DFT results

r2SCAN0 gives antiferroelectric orthorhombic sodium niobate (Pbcm) (on the r2SCAN structure) a computed electronic band gap of 4.94 eV. Experimentally, it has a band gap of 3.4 eV (approximate typical value).